{"compound": "monoclinic In₆P₅Sb", "space_group": "Cm", "system": "+1% strain along the [100] axis, no transverse cell relaxation", "method": "PET-OMAD-S (machine-learned potential)", "strain energy E_s [meV atom⁻¹]": 0.724, "uniaxial stress (tension positive) [GPa]": 0.864}
{"compound": "trigonal HgZnSSe", "space_group": "P3m1", "system": "biaxial ε_∥ = -4.5%, (0001) plane", "method": "SevenNet-0 (machine-learned potential)", "strain energy E_s [meV atom⁻¹]": 27.63, "average in-plane normal stress (+ tensile, − compressive) [GPa]": -4.122}
{"compound": "MgCu2", "space_group": "I4/mmm", "system": "-1.5% uniaxial strain along [100]", "method": "PBE+D3(BJ)", "remark": "doubtful", "strain energy E_s [meV atom⁻¹]": -0.668}
{"compound": "double perovskite Ba₂MgWO₆", "space_group": "Fm3̄m", "system": "uniaxial strain ε = -3% along [001]", "method": "PBE", "strain energy E_s [meV atom⁻¹]": 6.492, "uniaxial stress (tension positive) [GPa]": -5.157}
{"compound": "trigonal CdZn₅SeTe₅", "space_group": "P3m1", "system": "biaxial ε_∥ = +1.6%, (112̄0) plane", "method": "PET-OMAD-S (machine-learned potential)", "strain energy E_s [meV atom⁻¹]": 3.910, "average in-plane normal stress (+ tensile, − compressive) [GPa]": 1.377}
{"compound": "LiNiO2", "space_group": "P4/mmm", "system": "+1.5% biaxial strain in the (110) plane, other dimensions held", "method": "SevenNet-0 (machine-learned potential)", "strain energy E_s [meV atom⁻¹]": 4.339, "average in-plane normal stress (+ tensile, − compressive) [GPa]": 5.425}
{"compound": "orthorhombic MgZr₂O₅", "space_group": "Cmcm", "system": "biaxial ε_∥ = -0.75%, (001) plane", "method": "MACE-MPA-0 (machine-learned potential)", "strain energy E_s [meV atom⁻¹]": 1.404, "average in-plane normal stress (+ tensile, − compressive) [GPa]": -2.166}
{"compound": "monoclinic Sn₄S₅SeTe₂", "space_group": "Cm", "system": "biaxial ε_∥ = +4.5%, (010) plane", "method": "PBEsol", "strain energy E_s [meV atom⁻¹]": 16.52, "average in-plane normal stress (+ tensile, − compressive) [GPa]": 2.020}
{"compound": "rhombohedral In₃Al₂As₂Sb₃", "space_group": "R3m", "system": "(0001) plane strained biaxially by +2%, remaining dimensions unchanged", "method": "PET-OMat-S (machine-learned potential)", "strain energy E_s [meV atom⁻¹]": 7.854, "average in-plane normal stress (+ tensile, − compressive) [GPa]": 1.944}
{"compound": "violarite (FeNi₂S₄)", "system": "biaxial ε_∥ = -1.5%, (110) plane", "method": "PET-MAD-S 1.6 (machine-learned potential)", "strain energy E_s [meV atom⁻¹]": 4.727, "average in-plane normal stress (+ tensile, − compressive) [GPa]": -3.551}
{"compound": "wurtzite GaN", "space_group": "P63mc", "system": "+2.4% biaxial strain in the (11-20) plane, other dimensions held", "method": "Stillinger-Weber (force field)", "strain energy E_s [meV atom⁻¹]": 19.55, "average in-plane normal stress (+ tensile, − compressive) [GPa]": 10.98}
{"compound": "monoclinic SiC", "space_group": "Cm", "system": "uniaxial strain ε = +0.8% along [010]", "method": "MACE-MPA-0 (machine-learned potential)", "strain energy E_s [meV atom⁻¹]": 0.435, "uniaxial stress (tension positive) [GPa]": 1.596}